Computed values

HSE (33% exact exchange) defect and phase energies with PBEsol corrections in mass action predicts that zinc-doped GaAs with a dopant concentration of 10^19.5 cm⁻³, annealed at 400 °C after growth at 750 °C, an anion share of 0.6 and a hydrogen partial pressure of 10^−1 bar has a supersaturation in energy terms of -0.178 eV.
HSE06 defect energies in mass-action equilibrium predicts that CuScO2:Mg (N_Mg = 10^17.43 cm⁻³, T_growth = 490 °C, anion share = 1, Cu share = 1) has a supersaturation in energy terms of -0.255 eV.
HSE (33% exact exchange) defect and phase energies in mass action gives ZnTe–MgTe alloy (3% MgTe) doped with Li to 10^17.7 cm⁻³, grown at 1000 °C, anion share 0.55 and a hydrogen partial pressure of 10^0 bar, with a post-growth anneal at 450 °C a supersaturation in energy terms of -0.755 eV.
HSE (33% exact exchange) defect and phase energies in mass action predicts that GaP with 41% GaAs, doped with 10^19.12 cm⁻³ Be, grown at 920 °C with anion share 0.55 has a supersaturation in energy terms of -0.217 eV.
HSE (33% exact exchange) defect and phase energies in mass action gives ZnSe, doped with 10^17.33 cm⁻³ Li, grown at 1000 °C with anion share 0.98 a supersaturation in energy terms of -0.921 eV.
r²SCAN predicts that CuGaS2:Zn (N_Zn = 10^18 cm⁻³, T_growth = 900 °C, anion share = 1, Cu share = 1) has a supersaturation in energy terms of -0.811 eV.
HSE (33% exact exchange) defect and phase energies in mass action predicts that Mg-doped InP (10^17 cm⁻³) grown at 700 °C with an anion share of 0.7 has a supersaturation in energy terms of -0.330 eV.
HSE (33% exact exchange) defect energies in mass action gives 1000 °C-grown ZnTe + 10% CdTe alloy (anion share 0.9, Li dopant at 10^19.3 atoms/cm³) a supersaturation in energy terms of -0.272 eV.